DFT-PBEsol run on C3VZr2 (P4/mmm, tetragonal) finished: K0 = 249 GPa
DFT-PBEsol run on CaBeAsH (P3m1) finished: K0 = 68 GPa
PET-OMAD-S (machine-learned potential) run on Be4KLi2NaPSb3 (Cm, monoclinic) finished: K0 = 40 GPa
SevenNet-l3i5 (machine-learned potential) run on AlAsBGa2Sb3 (Pm, monoclinic) finished: K0 = 51 GPa